DFT results

According to r²SCAN+SOC, orthorhombic Cd2SSn4Te5 [Cmmm] (remark: doubtful: the cell and its end members may not have kept one structure) has a mixing energy relative to Sn2CdS3 and Sn2CdTe3 in the I4/mmm structure of 20.48 meV/atom.